Computed values

| formula | space group | system | method | remark | total spin magnetic moment of the cell [μ_B] | maximum atom-resolved spin moment [μ_B] |
|---|---|---|---|---|---|---|
| rhombohedral Sb2Se2Te | R-3m, No. 166 | Si substitutional on Sb (Si_Sb), sublattice concentration 1/14 | DFT-LDA | doubtful | 0.012 | 0.001 |
| alpha-bismuth triborate | - | neutral F interstitial (F_i), 30-atom supercell | DFT-LDA | doubtful | 0.000 | 0.000 |
| rhombohedral ordered Sn0.125Si0.875 | R3m, No. 160 | In substitutional on Sn (In_Sn), sublattice concentration 1/4 | DFT (PBE) | doubtful: the moment doesn't fit the electron count, so bands are partly filled on this k-mesh | 0.555 | 0.045 |
| monoclinic Hf2TiVO8 | P2/m, No. 10 | neutral Hf-site vacancy (v_Hf), 24-atom supercell | DFT (PBE) | doubtful: the moment doesn't fit the electron count, so bands are partly filled on this k-mesh | 1.027 | 0.599 |
| YSc2In3N6 | P3m1 | neutral N interstitial, 36-atom cell | DFT (PBEsol) | doubtful: the moment doesn't fit the electron count, so bands are partly filled on this k-mesh | 0.846 | 0.173 |
| trigonal Mg6S4TeSe | P3, No. 143 | Ag substitutional on Mg (Ag_Mg) (next to 4 S), 5.56% Ag substitution | DFT (PBEsol) | doubtful: the moment doesn't fit the electron count, so bands are partly filled on this k-mesh | 0.890 | 0.140 |
| Sn4S5Se2Te | Cm | As substituting for Se, 1 in 4 | AM05 | doubtful | 0.285 | 0.065 |
| orthorhombic CdZn4S4Se | Imm2, No. 44 | neutral Zn-site vacancy (V_Zn) (site 4 of 4), 30-atom supercell | DFT (PBE) | doubtful: the moment doesn't fit the electron count, so bands are partly filled on this k-mesh | 0.633 | 0.113 |
| trigonal TiSnS3Se | P3m1, No. 156 | vanadium substitutional on Sn, sublattice concentration 1/4 | LDA+U | doubtful: the moment doesn't fit the electron count, so bands are partly filled on this k-mesh | 1.554 | 1.662 |
| rhombohedral manganese(II) oxide | R-3m, No. 166 | neutral O-site vacancy (V_O), 28-atom supercell | DFT-LDA | - | 0.000 | 4.600 |
| tetragonal SiGe2N4 | I-42d, No. 122 | neutral Si-site vacancy (V_Si), 28-atom supercell | DFT (PBEsol) | - | 4 | 0.475 |
| YAl3N4 | P3m1 | C substituting for N (site 2 of 4), 1 in 16 | DFT (r2SCAN) | - | 1 | 0.313 |